Simulation summary

At the rev-vdW-DF2 level, Al(N(CH3)2)3 adsorbed on Al-terminated θ-CuAl2(001) precovered with 15.9 Al per nm² (1.83 nm² cell) (remark: an adsorbed state may be short-lived) shows a shortest bond from adsorbate Al to surface Al of 2.57 Å, a shortest bond from adsorbate N to surface Al of 1.98 Å, a longest Al-N bond length within the adsorbate of 2.02 Å and a longest C-N bond length within the adsorbate of 1.49 Å.